| compound | case | method | distance between Fe and O [Å] | shortest iron–bromine distance [Å] |
|---|---|---|---|---|
| gaseous FeOBr2⁺ | sextet, rearranged, cation of: dibromooxoiron | ωB97X-D3(BJ) | 1.799 | 2.192 |